Simulation summary

MgWN2 (P63/mmc)
functional: r²SCAN+rVV10
average electron effective mass: 0.52 m_e

Tl3TaSe2 (P-6m2)
functional: r²SCAN+rVV10
width of the hyperbolic energy window: 0.00 eV
C* (CIE L*C*h): 1
CIE L*: 79
a*: 1
b* color value (+ yellow, − blue): 1
smallest eigenvalue of the plasma frequency tensor: 2.77 eV

WSbAsO6 (Pc)
functional: at 0 K, r²SCAN
maximum clamped Pockels coefficient r^S: 18.03 pm/V
constant-strain EO figure of merit n³r in the most favorable direction: 197.9 pm/V
highest ratio of constant-strain n³r to relative permittivity along the field: 9.55 pm/V

LiBiTe2 (P3m1)
functional: r²SCAN+rVV10
calculated Eg (direct): 1.79 eV

K2ZnGaH2 (R3m)
functional: DFT (r2SCAN)
atomic volume: 22 Å3/atom

LiCa2Pt2 (Immm)
functional: phonons alone in r²SCAN, at 300 K
mean free path of conduction electrons at 300 K with the r2SCAN meta-GGA: 22.0 nm

Zr2MoAu (P4/mmm)
functional: PBEsol with the coupling to phonons
electronic heat capacity coefficient γel: 11.68 mJ/(mol K²)

Rb2NaInF6 (Fm-3m)
functional: hybrid DFT (HSE06)
static dielectric constant κ: 9

CuTaCl6 (R3)
functional: DFT (r2SCAN)
optical dielectric constant: 5.10
lowest optical phonon frequency: -22 cm^-1
highest Γ-point phonon frequency including LO–TO splitting: 364 cm^-1

La2(SO4)3 (C2/c)
functional: DFT (r2SCAN)
net magnetic moment μ: 0.0 μ_B/atom

NaB6 (Pm-3m)
functional: linear response in PBEsol
electron-phonon coupling strength: 0.24

AgSb2Se3Cl (P21/m)
functional: r²SCAN+rVV10
density: 5.70 g/cm^3
E_compound − E_competing phases: 46 meV atom⁻¹
E_coh per atom: 2.97 eV/atom